When a neutral vacancy on the nitrogen sublattice (site 1 of 2) in orthorhombic AlScN2 (space group Pna21) (32-atom cell, from the pure elements) is calculated with DFT (PBEsol), the defect formation enthalpy ΔH_f is 4.37 eV.
When a neutral W vacancy in 2H-WS2 (space group P63/mmc) (24-atom cell, S-rich) is calculated with rev-vdW-DF2, the defect formation enthalpy ΔH_f is 3.31 eV.
We ran PET-OMat-S+D3(BJ) (machine-learned potential) on a neutral native tellurium interstitial in monoclinic BiSb3Se3Te3 (space group Cm) (30-atom cell, from the pure elements) and found that its defect formation enthalpy ΔH_f is 1.68 eV.
We ran PET-OMAD-S (machine-learned potential) on a neutral vacancy on the nitrogen sublattice (site 1 of 6) in trigonal MoZrHfN3 (space group P3m1) (48-atom cell, from the pure elements) and found that its defect formation enthalpy ΔH_f is 3.48 eV.
When a neutral vacancy on the oxygen sublattice (next to 1 Nb and 2 Ta) in monoclinic NbTaO5 (space group Pm) (28-atom cell, from the pure elements) is calculated with DFT (PBEsol), the defect formation enthalpy ΔH_f is 5.81 eV.
We ran SevenNet-l3i5 (machine-learned potential) on a neutral Fe vacancy in NaFe4Sb12 (space group Im-3) (34-atom cell, from the pure elements) and found that its defect formation enthalpy ΔH_f is 0.80 eV.
We ran PBE+D3(BJ) on a neutral vacancy on the magnesium sublattice in rhombohedral MgGeN2 (space group R-3m) (28-atom cell, from the pure elements) (remark: doubtful: it includes the strain energy of another functional's geometry) and found that its defect formation enthalpy ΔH_f is 5.28 eV.
When a neutral native carbon interstitial in tetragonal GeSi4C5 (space group I-4m2) (50-atom cell, from the pure elements) is calculated with DFT (PBE), the defect formation enthalpy ΔH_f is 6.16 eV.
When a neutral vacancy on the silicon sublattice (site 2 of 2) in trigonal SnSi2Ge3 (space group P3m1) (24-atom cell, from the pure elements) is calculated with DFT (PBE), the defect formation enthalpy ΔH_f is 1.95 eV.
We ran WC on a neutral P vacancy in NbP (space group P-6m2) (36-atom cell, P-rich) (remark: doubtful: it includes the strain energy of another functional's geometry) and found that its defect formation enthalpy ΔH_f is 4.18 eV.
When a neutral vacancy on the tungsten sublattice (next to 1 Ge and 9 Si) in orthorhombic W4Ge3Si5 (space group Amm2) (24-atom cell, from the pure elements) is calculated with PET-OMat-S (machine-learned potential), the defect formation enthalpy ΔH_f is 3.34 eV.
We ran DFT (PBEsol) on neutral cobalt on the nickel site in tetragonal NiCoSi4 (space group P4/mmm) (24-atom cell, from the pure elements) and found that its defect formation enthalpy ΔH_f is -0.27 eV.
We ran SevenNet-0 (machine-learned potential) on a neutral vacancy on the copper sublattice in delafossite RhCuO2 (under +3% of biaxial strain in the (0001) plane, 28-atom cell, from the pure elements) and found that its defect formation enthalpy ΔH_f is 0.42 eV.
We ran DFT (PBEsol) on a neutral vacancy on the aluminum sublattice in β-AlCo (32-atom cell, Al-rich) and found that its defect formation enthalpy ΔH_f is 3.41 eV.
We ran SevenNet-0 (machine-learned potential) on a neutral vacancy on the niobium sublattice in hexagonal MoNbTe4 (space group P-6m2) (24-atom cell, from the pure elements) (remark: doubtful: it includes the strain energy of another functional's geometry) and found that its defect formation enthalpy ΔH_f is 1.92 eV.
We ran DFT (LDA) on a neutral native cesium interstitial in cubic Cs2GeCl6 (space group Fm-3m) (36-atom cell, from the pure elements) and found that its defect formation enthalpy ΔH_f is 0.65 eV.
When neutral silicon on the germanium site (site 2 of 5) in trigonal Ge5Si (space group P3m1) (24-atom cell, Ge-rich) is calculated with DFT (r2SCAN) (remark: doubtful: it includes the strain energy of another functional's geometry), the defect formation enthalpy ΔH_f is -0.09 eV.
We ran DFT (r2SCAN) on the neutral hydrogen interstitial in cubic MnSe2 (space group Pa-3) (24-atom cell, Se-rich) (remark: not the ground state; doubtful: it includes the strain energy of another functional's geometry) and found that its defect formation enthalpy ΔH_f is 1.23 eV.
We ran SevenNet-0 (machine-learned potential) on a neutral Ta interstitial in Ta (space group Im-3m) (32-atom cell, from the pure elements) and found that its defect formation enthalpy ΔH_f is 5.17 eV.
When the neutral nitrogen interstitial in tetragonal CrNb2B2 (space group P4/mbm) (30-atom cell, from the pure elements) is calculated with DFT (PBE), the defect formation enthalpy ΔH_f is -0.50 eV.
When a neutral vacancy on the selenium sublattice (site 2 of 3) in a sheet of Sb4SSe5 (20-atom cell, from the pure elements) is calculated with DFT (PBEsol), the defect formation enthalpy ΔH_f is 1.31 eV.
We ran DFT (LDA) on a neutral vacancy on the indium sublattice (6-fold site) in orthorhombic In2Ba2O5 (36-atom cell, from the pure elements) (remark: doubtful: it includes the strain energy of another functional's geometry) and found that its defect formation enthalpy ΔH_f is 8.10 eV.
We ran DFT (PBEsol) on a neutral P interstitial in NbPS (space group Immm) (30-atom cell, from the pure elements) (remark: doubtful: it includes the strain energy of another functional's geometry) and found that its defect formation enthalpy ΔH_f is 3.13 eV.
We ran PET-OMat-S (machine-learned potential) on neutral indium on the gallium site (site 2 of 2) in orthorhombic Al2Ga3InP6 (space group Pmm2) (24-atom cell, from the pure elements) and found that its defect formation enthalpy ΔH_f is 0.40 eV.
We ran DFT (r2SCAN) on a neutral vacancy on the germanium sublattice (next to 1 Ge and 3 Si) in rhombohedral SiGe (space group R3m) (under +2.4% of biaxial strain in the (0001) plane ({111} on the underlying cubic axes), 32-atom cell, Si-rich) (remark: doubtful: it includes the strain energy of another functional's geometry) and found that its defect formation enthalpy ΔH_f is 4.03 eV.
When a neutral Te vacancy in Ga2TeSe (space group P-6m2) (32-atom cell, from the pure elements) is calculated with r2SCAN+D3(BJ) (remark: doubtful: it includes the strain energy of another functional's geometry), the defect formation enthalpy ΔH_f is 2.69 eV.
We ran DFT (PBEsol) on a neutral vacancy on the gallium sublattice (4-fold site) in monoclinic GaInO3 (space group Cm) (30-atom cell, from the pure elements) and found that its defect formation enthalpy ΔH_f is 8.78 eV.
When a neutral Al vacancy (next to 2 As and 2 P) in Al5PSbAs3 (space group P1) (30-atom cell, from the pure elements) is calculated with SevenNet-0+D3(BJ) (machine-learned potential), the defect formation enthalpy ΔH_f is 2.72 eV.
We ran LAK on a neutral monovacancy (site 1 of 2) in 9R Li (48-atom cell, from the pure elements) (remark: doubtful: it includes the strain energy of another functional's geometry) and found that its defect formation enthalpy ΔH_f is 0.66 eV.
When a neutral vacancy on the silicon sublattice (next to 5 Si, 2 Ta and 3 W) in monoclinic WTaSi4 (space group C2/m) (36-atom cell, from the pure elements) is calculated with DFT (PBE), the defect formation enthalpy ΔH_f is 2.76 eV.
We ran DFT (PBEsol) on a neutral Cu vacancy in NiAs-type SnCu (space group P63/mmc) (32-atom cell, Cu-rich) and found that its defect formation enthalpy ΔH_f is 0.51 eV.
We ran DFT (LDA) on neutral titanium on the zirconium site in cubic Ti3ZrN4 (space group Pm-3m) (32-atom cell, from the pure elements) (remark: doubtful: it includes the strain energy of another functional's geometry) and found that its defect formation enthalpy ΔH_f is -0.16 eV.